Computed values

r2SCAN meta-GGA predicts that Sn3HgPb2Se6 [No. 12] (-1% [010] uniaxial strain) has a strain energy of 0.494 meV atom⁻¹ and an axial stress under uniaxial loading (tensile positive) of -0.497 GPa.
rev-vdW-DF2 predicts that LaAgCdSb2 [P3m1] (+4.5% shear strain between [11-20] and [1-100]) has a strain energy of 4.984 meV atom⁻¹ and a τ_shear of 1.249 GPa.
r2SCAN+rVV10 predicts that PbSn5Se6 [C2/m] (+2.4% shear strain between [001] and [010]) has a strain energy of 1.645 meV atom⁻¹ and a τ_shear of 0.810 GPa.
optPBE-vdW predicts that AlGa3As2Sb2 [No. 156] ((11-20) in-plane biaxial strain of -3%) has a strain energy of 16.88 meV atom⁻¹ and a ⟨σ∥⟩ (tension positive) of -3.381 GPa.
r2SCAN meta-GGA predicts that Bi4Ga4CdTe [No. 160] ((11-20) in-plane biaxial strain of -1.5%) has a strain energy of 3.810 meV atom⁻¹ and a ⟨σ∥⟩ (tension positive) of -1.270 GPa.
GFN1-xTB (tight binding) gives In5NP2As2 [No. 160] ((0001) in-plane biaxial strain of -0.8%) a strain energy of 1.060 meV atom⁻¹ and a ⟨σ∥⟩ (tension positive) of -0.825 GPa.
vdW-DF3-opt1 predicts that MoHgO4 [No. 15] ((100) in-plane biaxial strain of +2.4%) has a strain energy of 3.654 meV atom⁻¹ and a ⟨σ∥⟩ (tension positive) of 1.881 GPa.
GFN1-xTB (tight binding) predicts that beta-Si3N4 (-2.25% [11-20] uniaxial strain) has a strain energy of 4.103 meV atom⁻¹ and an axial stress under uniaxial loading (tensile positive) of -5.079 GPa.
PET-OMAD-S (machine-learned potential) gives MgGeN2 [No. 166] (+3% biaxial strain in (10-10), no Poisson relaxation) a strain energy of 24.55 meV atom⁻¹ and a ⟨σ∥⟩ (tension positive) of 12.96 GPa.
DFT (PBEsol) gives AlSr2O3H [No. 107] ((110) in-plane biaxial strain of +1.5%) a strain energy of 4.194 meV atom⁻¹ and a ⟨σ∥⟩ (tension positive) of 3.402 GPa.
r2SCAN meta-GGA predicts that Li2S [No. 62] ((100) in-plane biaxial strain of -1.5%) has a strain energy of 2.155 meV atom⁻¹ and a ⟨σ∥⟩ (tension positive) of -1.661 GPa.
r2SCAN meta-GGA gives Sn3Pb3SeS5 [No. 8] (+1.5% biaxial strain in (100), no Poisson relaxation) a strain energy of 2.537 meV atom⁻¹ and a ⟨σ∥⟩ (tension positive) of 0.938 GPa.
r2SCAN+D3(BJ) predicts that β-InSe [P63/mmc] (-1% uniaxial strain along [11-20]) has a strain energy of 0.570 meV atom⁻¹ and an axial stress under uniaxial loading (tensile positive) of -0.619 GPa.
PET-OMat-S (machine-learned potential) predicts that AlGa2As3 [No. 156] (+3.6% biaxial strain in (0001), no Poisson relaxation) has a strain energy of 27.79 meV atom⁻¹ and a ⟨σ∥⟩ (tension positive) of 4.785 GPa.
PET-MAD-S 1.6 (machine-learned potential) gives 3C-SiC [F-43m] (+2.25% shear strain between [110] and [001]) a strain energy of 3.807 meV atom⁻¹ and a τ_shear of 5.186 GPa.
r2SCAN+D4 gives AgLi4Cl5 [No. 160] (+1% [1-100] uniaxial strain) a strain energy of 0.130 meV atom⁻¹ and an axial stress under uniaxial loading (tensile positive) of 0.198 GPa.
PET-OMat-S (machine-learned potential) gives tetragonal YOF [No. 129] (under +4.5% shear between [110] and [001]) a strain energy of 2.427 meV atom⁻¹ and a τ_shear of 1.267 GPa.
MACE-MPA-0 (machine-learned potential) predicts that L12 Pt3Mn [No. 221] (+2% biaxial strain in (111), no Poisson relaxation) has a strain energy of 18.91 meV atom⁻¹ and a ⟨σ∥⟩ (tension positive) of 9.294 GPa.
PET-OMat-S (machine-learned potential) predicts that PtPdMg2Sr2Si4 [No. 21] ((100) in-plane biaxial strain of +2.25%) has a strain energy of 9.337 meV atom⁻¹ and a ⟨σ∥⟩ (tension positive) of 3.299 GPa.
r2SCAN+SOC predicts that YNaO2 [No. 194] (-2% [11-20] uniaxial strain) has a strain energy of 3.762 meV atom⁻¹ and an axial stress under uniaxial loading (tensile positive) of -4.336 GPa.
rVV10 predicts that Ge3S5Se [No. 8] ((001) in-plane biaxial strain of +3%) has a strain energy of 7.617 meV atom⁻¹ and a ⟨σ∥⟩ (tension positive) of 1.780 GPa.
PET-OMat-S (machine-learned potential) predicts that zinc-blende ZnS [F-43m] (-0.5% biaxial strain in the (111) plane) has a strain energy of 0.473 meV atom⁻¹ and a ⟨σ∥⟩ (tension positive) of -0.755 GPa.
EAM (force field) gives Al2CuPt3 [No. 156] (+3.6% biaxial strain in (0001), no Poisson relaxation) (remark: doubtful: it relaxed to a cell whose proportions differ from the given one's by over 8%) a strain energy of 42.96 meV atom⁻¹ and a ⟨σ∥⟩ (tension positive) of 11.11 GPa.
DFT (PBEsol) gives CsHS [P21/m] (-0.5% biaxial strain in the (010) plane) a strain energy of 0.087 meV atom⁻¹ and a ⟨σ∥⟩ (tension positive) of -0.096 GPa.
r2SCAN+SOC gives HfSeH2 [No. 31] (+1% [100] uniaxial strain) a strain energy of 0.799 meV atom⁻¹ and an axial stress under uniaxial loading (tensile positive) of 2.123 GPa.
PET-MAD-S 1.6+D3(BJ) (machine-learned potential) gives ZrSnPtS6 [P3m1] (+0.75% shear strain between [11-20] and [1-100]) a strain energy of 0.200 meV atom⁻¹ and a τ_shear of 0.417 GPa.
rVV10 predicts that AgSr2LiO4 [No. 123] (+3% [001] uniaxial strain) has a strain energy of 5.847 meV atom⁻¹ and an axial stress under uniaxial loading (tensile positive) of 4.332 GPa.
rVV10 predicts that GeSb2S4 [No. 166] (-3% biaxial strain in (0001), no Poisson relaxation) has a strain energy of 18.59 meV atom⁻¹ and a ⟨σ∥⟩ (tension positive) of -4.404 GPa.
PET-MAD-S 1.6 (machine-learned potential) predicts that AgCs5Cl4 [No. 139] (uniaxial strain ∥ [001]: +1.6%, transverse dimensions constant) has a strain energy of 0.999 meV atom⁻¹ and an axial stress under uniaxial loading (tensile positive) of 0.431 GPa.
MS1 gives SnPbS2 [No. 166] ((0001) in-plane biaxial strain of +0.5%) a strain energy of 0.296 meV atom⁻¹ and a ⟨σ∥⟩ (tension positive) of 0.427 GPa.
PET-OMAD-S (machine-learned potential) gives In3Ni2 [No. 164] ((11-20) in-plane biaxial strain of +2%) a strain energy of 7.403 meV atom⁻¹ and a ⟨σ∥⟩ (tension positive) of 3.266 GPa.
r2SCAN meta-GGA gives Sc2S2Te [No. 71] ((100) in-plane biaxial strain of +1.5%) a strain energy of 4.284 meV atom⁻¹ and a ⟨σ∥⟩ (tension positive) of 1.770 GPa.